Computed values

Within r²SCAN, PtAlO$_4$ (I4$_1$md, No. 109) is found to have a calculated energy gap for the semiconducting spin direction of 2.19 eV.
KPu$_2$F$_8$ (C2/m, No. 12) was studied in r²SCAN, where its calculated energy gap for the semiconducting spin direction equals 5.72 eV.
EuGe$_2$VO$_7$ (C2, No. 5) was studied in r2SCAN+U, where its calculated energy gap for the semiconducting spin direction equals 4.36 eV.
Within r2SCAN+U, MnNpO$_4$ (Cmmm, No. 65) is found to have a calculated energy gap for the semiconducting spin direction of 2.35 eV.